Calculations on a (001)-oriented film of In$_8$Mg (~10 Å thick, outermost In replaced by Cd) with hybrid DFT (HSE06) (remark: doubtful) yield a near-Fermi-level density of states (DOS, window half-width ≈ 0.2 eV) of 0.397 states/eV per atom.

Calculations on CoRh (C2/m) with DFT (PBEsol) yield a near-Fermi-level density of states (DOS, window half-width ≈ 0.2 eV) of 1.642 states/eV per atom, an average Fermi velocity of 2.720 10⁵ m/s, a spin polarisation of the electronic states near the Fermi level of 1.08 % and a maximum site-projected spin moment of 1.486 μB.

With DFT (r2SCAN), we obtain for Bi$_2$Ti (I4/mcm) a near-Fermi-level density of states (DOS, window half-width ≈ 0.2 eV) of 0.515 states/eV per atom.

With DFT (r2SCAN), we obtain for a (11$\bar{2}$0) slab of Au$_6$GeSr (R$\bar{3}$m) (6.9 Å thick layer) a near-Fermi-level density of states (DOS, window half-width ≈ 0.2 eV) of 0.167 states/eV per atom.

Calculations on a (110) slab of GeIr (Pnma) (7.5 Å thick layer) with hybrid DFT (HSE06) yield a near-Fermi-level density of states (DOS, window half-width ≈ 0.2 eV) of 0.359 states/eV per atom.

Calculations on AgPt (R$\bar{3}$m) with DFT (r2SCAN) yield a near-Fermi-level density of states (DOS, window half-width ≈ 0.2 eV) of 0.592 states/eV per atom and an average Fermi velocity of 6.014 10⁵ m/s.

Calculations on the (010) surface of La2PdNiCu (P21/m) (8.3 Å film) with DFT (r2SCAN) yield a near-Fermi-level density of states (DOS, window half-width ≈ 0.2 eV) of 0.728 states/eV per atom.

With r2SCAN+SOC, we obtain for the (110) surface of TaPt2 (I4/mmm) (7.2 Å film) a near-Fermi-level density of states (DOS, window half-width ≈ 0.2 eV) of 0.557 states/eV per atom.

With r2SCAN+SOC, we obtain for Ba2Sr6Au (Fm-3m) (remark: doubtful) a near-Fermi-level density of states (DOS, window half-width ≈ 0.2 eV) of 1.202 states/eV per atom.

With optB86b-vdW, we obtain for a (110)-oriented film of AlCo$_2$Ga (~8 Å thick, outermost Al replaced by Hf) a near-Fermi-level density of states (DOS, window half-width ≈ 0.2 eV) of 0.556 states/eV per atom.

Calculations on the (100) surface of LaSnO (P4/nmm) (8.1 Å film) with DFT (r2SCAN) yield a near-Fermi-level density of states (DOS, window half-width ≈ 0.2 eV) of 0.210 states/eV per atom.

With HSEsol, we obtain for a (0001) film of AuCu2Sn4 (about 9 Å thick (on the ordered crystal's own axes), with Pb for the outermost Sn) a near-Fermi-level density of states (DOS, window half-width ≈ 0.2 eV) of 0.355 states/eV per atom.

Calculations on a (100) slab of Ga$_2$NiRhSr (I$\bar{4}$m2) (8.2 Å thick layer) with DFT (r2SCAN) yield a near-Fermi-level density of states (DOS, window half-width ≈ 0.2 eV) of 0.507 states/eV per atom.

Calculations on a (110) slab of HfNi$_8$ (I4/mmm) (10.7 Å thick layer) with HISS yield a near-Fermi-level density of states (DOS, window half-width ≈ 0.2 eV) of 0.167 states/eV per atom, a spin polarisation of the electronic states near the Fermi level of 10.41 % and a maximum site-projected spin moment of 0.889 μB.

With DFT (PBEsol), we obtain for a (100) slab of AgMgSr (P4/nmm) (4.5 Å thick layer) a near-Fermi-level density of states (DOS, window half-width ≈ 0.2 eV) of 0.590 states/eV per atom.

Calculations on a (100) film of CaPdNiP2 (about 8 Å thick, with Sr for the outermost Ca) with DFT (r2SCAN) yield a near-Fermi-level density of states (DOS, window half-width ≈ 0.2 eV) of 0.400 states/eV per atom.

With hybrid DFT (HSE06), we obtain for Y4SeS2 (R-3m) a near-Fermi-level density of states (DOS, window half-width ≈ 0.2 eV) of 0.379 states/eV per atom.

Calculations on a (001) slab of Al$_2$PdPt$_8$ (C2/m) (5.9 Å thick layer) with hybrid DFT (HSE06) yield a near-Fermi-level density of states (DOS, window half-width ≈ 0.2 eV) of 0.459 states/eV per atom.

Calculations on Hg$_2$La (P6/mmm) with DFT (PBEsol) yield a near-Fermi-level density of states (DOS, window half-width ≈ 0.2 eV) of 0.693 states/eV per atom and an average Fermi velocity of 5.570 10⁵ m/s.

Calculations on a (100) slab of CaCoIrSi$_2$ (I$\bar{4}$m2) (4.0 Å thick layer) with DFT (PBEsol) yield a near-Fermi-level density of states (DOS, window half-width ≈ 0.2 eV) of 0.899 states/eV per atom, a spin polarisation of the electronic states near the Fermi level of -36.18 % and a maximum site-projected spin moment of 0.478 μB.

Calculations on a (001) slab of tetragonal CsO$_2$ (7.1 Å thick layer) with DFT (r2SCAN) yield a near-Fermi-level density of states (DOS, window half-width ≈ 0.2 eV) of 2.395 states/eV per atom.

With hybrid DFT (HSE06), we obtain for a (001) slab of Ca$_8$N$_4$P (F$\bar{4}$3m) (5.2 Å thick layer) a near-Fermi-level density of states (DOS, window half-width ≈ 0.2 eV) of 0.194 states/eV per atom.

Calculations on a (001) slab of B1 AmP (16.8 Å thick layer) with PBEsol+SOC yield a near-Fermi-level density of states (DOS, window half-width ≈ 0.2 eV) of 2.113 states/eV per atom, a maximum site-projected spin moment of 5.757 μB and a magnitude of the largest atomic orbital magnetic moment of 1.149 μB.

Calculations on the (100) surface of SrAu2ZnSn (I-4m2) (6.6 Å film) with SG4 (remark: doubtful) yield a near-Fermi-level density of states (DOS, window half-width ≈ 0.2 eV) of 0.533 states/eV per atom.